DFT results

When interstitial O near the interface of amorphous HfO2 on amorphous In3GaZn2O8 (5.9 Å into the amorphous HfO2 from interface 1, bonded to 2 Hf + 1 O at charge +2, bonded to 3 Hf at charge -2) is calculated with HISS (remark: one site in one model; a metastable level in HSE06; the glass itself may hold the carrier; includes a wider rearrangement of the stack; the defect moves or rebonds away from this site; not converged with the cell's size; the same calculation in HSE06 missed its lab check), the +2/+1 CTL referenced to the VBM of amorphous In3GaZn2O8 is 2.47 eV.